First-principles data

- YMgCo2 (space group P2/m): r²SCAN K0 78 GPa
- perovskite calcium metaplumbate: DD-r2SCANH with spin-orbit coupling difference between the lowest direct and fundamental band gaps (E_dir − Eg) in DD-r2SCANH 0.00 eV
- GaS2 (space group Aea2): r2SCAN+rVV10 ρ_calc 3.35 g/cm³, energy relative to competing phases 91 meV per atom, energy of cohesion 3.65 eV atom⁻¹
- Hg2CdTe2S (space group Cmc2_1): HSE06 calculated minimum direct band gap 0.66 eV, calculated band gap with SOC 0.47 eV
- LiBeTiF7 (space group P2_13): r2SCAN+U shear modulus μ 14 GPa, modulus of elasticity 36 GPa
- ZrRuP2 (space group Pbcn): PET-MAD, harmonic, on a structure that the potential relaxed and DFT didn't lowest zone-center optical phonon frequency (MLIP, imaginary shown as negative) 112 cm-1, ML-potential frequency of the top Gamma-point phonon excluding the LO shift 412 cm-1, lowest cell-doubling zone-boundary phonon frequency (MLIP, imaginary modes shown as negative) 67 cm-1, frequency of the most unstable phonon mode with a machine-learned interatomic potential (negative, or 0 if all modes are stable) 0 cm-1, highest phonon frequency from a machine-learned interatomic potential 417 cm-1, average phonon frequency from a machine-learning interatomic potential 236 cm-1
- ZnBe2Te3 (space group I-4m2): r2SCAN+rVV10 ρ_calc 5.32 g/cm³, energy relative to competing phases 17 meV per atom, energy of cohesion 3.30 eV atom⁻¹
- SiTeS4 (space group P2_1/c): r2SCAN+rVV10 formation energy -0.35 eV atom⁻¹
- TiMn3RuP4 (space group C2/m): r2SCAN+rVV10 ρ_calc 5.88 g/cm³, energy of cohesion 4.73 eV atom⁻¹, density of states at the Fermi level 0.466 per eV per atom
- Zn2(CO3)S (space group Pccn): r2SCAN+rVV10 calculated minimum direct band gap 3.55 eV
- RuOs2O6 (space group Pbcn): PBEsol+DMFT at 600 K, paramagnetic DMFT mass renormalization 1.09, coefficient of the T-linear electronic heat capacity per formula unit in DMFT 9.8 mJ/(mol K²), max. local √⟨m_z²⟩ (DMFT) 1.36 μB, largest long-lived local moment along one axis in paramagnetic DMFT 0.19 μB, DMFT spectral gap in the paramagnetic state 0.0 eV
- CuMnFeO4 (space group P4122): PBE0 cell volume per atom 10.7 Å^3/atom
- LiAt (space group P63mc): r2SCAN+rVV10 cell volume per atom 35.4 Å^3/atom
- Mn2IrPd4Zn5 (space group P4/mmm): r²SCAN cell volume per atom 13.9 Å^3/atom
- Mg3W5Ag2 (space group P4/nmm): r²SCAN calculated E_gap 0.00 eV
- TiRuO4 (space group I4_1md): r2SCAN+U largest atomic magnetic moment 1.14 μB, Js 0.00 T, lowest energy among non-FM spin configurations, referenced to FM -95 meV per magnetic atom
- copper(II) metasilicate (CuSiO3) (space group Cmc2_1): r2SCAN+U shear modulus μ 41 GPa, modulus of elasticity 91 GPa
- magnesium selenite (MgSeO3) (space group P-1): r2SCAN+rVV10 magnetic moment per atom 0.00 μB per atom
- NbPTe3Se (space group P-1): r2SCAN+rVV10 (remark: the magnetic order is undecided) largest atomic magnetic moment 0.41 μB, Js 0.05 T, absolute spin polarisation at the Fermi level 20 %
- SnGeSiS6 (space group P1): r2SCAN+rVV10 calculated E_gap 1.63 eV
- FeCo2Sn3 (space group Cmmm), double counting: fixed, bands: pbesol, kelvin: 600: PBEsol+DMFT at 600 K with a fixed double counting magnetic-ion contribution to the states at the poorer edge of the DMFT gap (0 if there is no gap or a wide band sets it) 0.00 %
- LiAl2Cr3O6(CO3)2 (space group R-3): r²SCAN cell volume per atom 9.4 Å^3/atom
- Sr2ZrSe4 (space group Pbcn): r²SCAN formation energy -1.98 eV atom⁻¹
- Ta11Au2C9 (space group R3m): r²SCAN magnetic moment per atom 0.00 μB per atom
- Fe4Rh3Pd (space group Im-3m): r²SCAN formation energy -0.17 eV atom⁻¹
- Ca2CuNiN2 (space group P42/mnm), (111) surface: r²SCAN surface energy γ 1.23 J/m^2
- TiNi5Ge (space group Amm2): r²SCAN cell volume per atom 11.4 Å^3/atom
- Fe2Co3Ge (space group P-3m1), (11-20) surface: r²SCAN vacuum work function 4.79 eV
- Sr4Tc5O15 (space group R-3m), double counting: following, bands: r2scan, kelvin: 600: r2SCAN+DMFT at 600 K, paramagnetic DMFT spectral gap in the paramagnetic state 0.0 eV, long-lived local magnetic moment (DMFT) 2.01 μB, DMFT local moment μ_loc (instantaneous) 2.44 μB
- Fe3TaSe5 (space group C2/m): r2SCAN+rVV10 largest atomic magnetic moment 3.29 μB, Js 0.00 T, absolute spin polarisation at the Fermi level 31 %, lowest energy among non-FM spin configurations, referenced to FM -142 meV per magnetic atom
- Sn2SiO4 (space group P2/c): r2SCAN+rVV10 cell volume per atom 14.5 Å^3/atom
- Ru3O4 (space group Fd-3m): r²SCAN (remark: the magnetic order is undecided) largest atomic magnetic moment 1.05 μB, Js 0.00 T, absolute spin polarisation at the Fermi level 100 %